r²SCAN, of the electrons alone, at long wavelengths run on Al2 O4 Sr1 in P2_1 finished: birefringence magnitude = 0.010, refractive index (RI) = 1.659; vs experiment: refractive index = 1.649 (at 589 nm, least principal value)
r²SCANh, of the electrons alone, at long wavelengths run on Nb10 O47 Sr22 in P1 finished: birefringence magnitude = 0.014, refractive index (RI) = 1.881
PBE0, of the electrons alone, at long wavelengths run on Al2 Ca3 O6 in R-3 finished: birefringence magnitude = 0.014, refractive index (RI) = 1.697; vs experiment: Al2 Ca3 O6 (cubic, Pa-3): refractive index = 1.71 (at 589 nm, light microscopy)
HSE06, of the electrons alone, at long wavelengths run on β-Mg2P2O7 in C2/m finished: birefringence magnitude = 0.031, refractive index (RI) = 1.608; vs experiment: Mg2P2O7 (monoclinic, P21/c): refractive index = 1.604 (at 589 nm, anisotropic crystal)
r²SCAN, of the electrons alone, at long wavelengths run on O5 Y2 Zr1 in C2/c finished: birefringence magnitude = 0.077, refractive index (RI) = 2.042
r²SCAN, of the electrons alone, at long wavelengths run on Ca3ZnTe4 in P-43m finished: birefringence magnitude = 0.000, refractive index (RI) = 2.172
HSEsol, of the electrons alone, at long wavelengths run on Zn2TeS in Cm finished: birefringence magnitude = 0.016, refractive index (RI) = 2.545
r²SCANh, of the electrons alone, at long wavelengths run on O8 Ti1 Zr3 in P1 finished: birefringence magnitude = 0.091, refractive index (RI) = 2.206